Computed values

formula; symmetry; functional; remark; energy of mixing from FeNi3 and FePt3 in the Pm-3m structure [meV/atom]
FeNiPt2; P4/mmm; EAM (force field); doubtful: the cell and its end members may not have kept one structure; -73.36